formula; symmetry; system; functional; remark; electron work function [eV]
Mo-Fe-Pt-Ni compound MoFePtNi; -; slab cut parallel to the (100) plane, about 7 Å thick; PBEsol; -; 4.80
orthorhombic Sc-Co-In compound Sc5Co2In4(100); Pbam; 11.2 Å film; PBEsol; -; 3.62
monoclinic ordered GaAs0.5Sb0.5(100); P2_1; 11.4 Å film; BEEF-vdW; -; 4.63
tetragonal Hf2CN(110); P4/nmm; 11.4 Å film; r²SCAN+SOC; -; 2.74
TiRhGe; P63/mmc; (10-10) surface, 11.2 Å film; PBEsol; -; 4.97
CaRh2GaSi; I4mm; (100) surface, 4.1 Å film; PBEsol; -; 4.16
titanium germanide (TiGe); -; slab cut parallel to the (001) plane, about 9 Å thick, with Zr for the outermost Ti; HSE06; -; 3.49
tetragonal Mn-Co-Ga compound MnCoGa(110); I4mm; 6.3 Å film; HSEsol; doubtful; 4.54
ZrNi2Sn; Fm-3m; (110) surface, 6.6 Å film; LDA; -; 4.05
orthorhombic Ti-V-Rh compound Ti5VRh6(001); Immm; 12.1 Å film; HSE06; -; 4.31
tetragonal Y3Te2Se(110); I4/mmm; 8.9 Å film; HISS; -; 2.51
rhombohedral Mn-Fe-Ni compound MnFe2Ni2(0001); R-3m; 12.0 Å film; r2SCAN; -; 4.49
trigonal Ti-Pd-In compound Ti3Pd4In2(10-10); P-3m1; 7.7 Å film; MS-B86bl; -; 4.09
tantalum selenide (Ta2Se); -; neutral Va_Ta (13-fold site) in a sheet, 54-atom cell; mBEEF; doubtful; 4.14
orthorhombic Sc5AsSe4(100); Immm; 3.8 Å film; r2SCAN; doubtful: the cell's symmetry or starting geometry may have kept it from a lower structure; 3.22
tetragonal Hf-Ti-Al compound HfTi2Al2(100); P4/mbm; 14.7 Å film; HSE06; -; 3.93
SrNi2Ge; R-3m; (11-20) surface, 4.1 Å film; OFR2; -; 3.37
scandium indium nitride (Sc2InN); -; slab cut parallel to the (10-10) plane, about 14 Å thick (on the ordered crystal's own axes), with Tl for the outermost In; r2SCAN; -; 3.37
Ag5Al3; R3m; (11-20) surface, 7.3 Å film; HISS; -; 4.25
tetragonal Ca-Pd-Bi compound CaPd4Bi2(100); P4_2/mnm; 4.0 Å film; r2SCAN; -; 4.36
WCr; Imma; (001) surface, 12.8 Å film; r²SCAN+rVV10; -; 5.00
orthorhombic Sc-Pd-Ag compound ScPdAg(001); Cmcm; 10.7 Å film; MS-B86bl; -; 3.77
tetragonal Hf-Rh-Pt-In compound HfRhPtIn(100); I-4m2; 6.3 Å film; LDA; -; 4.19
tetragonal Nb-Mo-Ni compound Nb2MoNi(110); P4/mmm; 6.8 Å film; vdW-DF-C09; -; 4.31
Zr3C2O; C2/m; (010) surface, 9.8 Å film; PBEsol; -; 2.85
Ga3Bi; P63/mmc; (10-10) surface, 5.7 Å film; PBEsol; -; 4.33
ScPdCuSn; F-43m; (110) surface, 9.1 Å film; MVS; -; 4.25
tetragonal gold silver germanide (Au5Ag4Ge); P4/mmm; (101) face, 11.4 Å film; PBEsol; -; 4.75
monoclinic tantalum vanadium carbide (TaV5C4); C2/m; (100) face, 18.4 Å film; PBEsol; -; 4.44
orthorhombic Ca-Pt-Zn compound CaPtZn3(110); Cmcm; 5.1 Å film; PBEsol; -; 3.99
cubic iron arsenide (Fe3As); Pm-3m; (111) face, 4.1 Å film; r²SCAN+rVV10; doubtful; 4.53
tetragonal Ti-Au-Zn compound TiAu3Zn2(110); P4/mmm; 4.3 Å film; r²SCAN+D3(BJ)-ATM; -; 4.35